| formula | space group | theory | result |
|---|---|---|---|
| MnHfSnO6 | P42nm | r2SCAN+U | magnitude of the Mn spin magnetic moment with spin-orbit coupling 2.65 μ_B |
| La2Pt4Al5 | Fmmm, No. 69 | r2SCAN meta-GGA | interband contribution to ε_2 at 3 eV 11; interband contribution to ε_2 at 5 eV 9.3 |
| Sr2Au4Ga3Bi | P-4m2, No. 115 | r2SCAN meta-GGA | L* 82; a* value -1; b* value 8; CIELAB chroma 8 |
| Cs3Ag2PbBr9 | P-3m1, No. 164 | r2SCAN+rVV10 | formation enthalpy -1.2 eV per atom |
| Ag2MgMnO4 | P2/m | r2SCAN+U | electron effective mass along b 0.67 m₀; m_e* at 6° from a 3.9 m₀; electron effective mass at 6° from c* 8.4 m₀ |
| CsFe4HC13O13 | Cc, No. 9 | HSE06 hybrid DFT | calculated VBM–CBM gap 2.7 eV |
| Zr2TiNiPd3As4 | Pm, No. 6 | r2SCAN meta-GGA | average volume per atom 17 Å^3/atom |
| KMnPuCl6 | P-31c | r2SCAN+U+rVV10 | energy above hull (E_hull) 46 meV per atom; theoretical density 3.45 g cm⁻³; E_form (SOC) -2.088 eV per atom |
| MnFeRuGe | F-43m, No. 216 | r2SCAN meta-GGA | optical reflectivity R at 450 nm 53 %; optical reflectivity R at 550 nm 49 %; optical reflectivity R at 633 nm 50 %; optical reflectivity R at 650 nm 51 % |
| SrAuScS3 | Pnma | r2SCAN meta-GGA | electron band mass 0.62 m₀ |
| CuAu6Sn | P4/mmm, No. 123 | r2SCAN meta-GGA | calculated VBM–CBM gap 0.0 eV |
| V12Rh3Si | Pmmm, No. 47 | r2SCAN meta-GGA | modulus of rigidity 113 GPa; Young's modulus E 290 GPa; Poisson coefficient 0.29; theoretical density 7.44 g cm⁻³; incompressibility K 227 GPa; universal anisotropy 0.19 |
| K3GaF6 | R-3 | r2SCAN meta-GGA | mean Bader atomic volume of potassium 19.6 Å^3; mean Bader atomic volume of gallium 6.4 Å^3; mean Bader atomic volume of fluorine 16.1 Å^3 |
| Ba2BiIrO6 | Fm-3m, No. 225 | r2SCAN meta-GGA | L* 58; a* value -3; b* value -7; CIELAB chroma 8 |
| Sr2Ag3Sn | Pmc21, No. 26 | r2SCAN meta-GGA | interband contribution to ε_2 at 0.5 eV 32; interband contribution to ε_2 at 0.75 eV 37; interband contribution to ε_2 at 1 eV 28; interband contribution to ε_2 at 1.25 eV 23; interband contribution to ε_2 at 1.5 eV 23; interband contribution to ε_2 at 2 eV 18 |
| TaNiRhIr | Pmmm, No. 47 | r2SCAN meta-GGA | Ta 5d PDOS at E_F (states/eV/Ta atom) 0.13; Ni 3d PDOS at E_F (states/eV/Ni atom) 0.47; Rh 4d PDOS at E_F (states/eV/Rh atom) 0.37; Ir 5d PDOS at E_F (states/eV/Ir atom) 0.36 |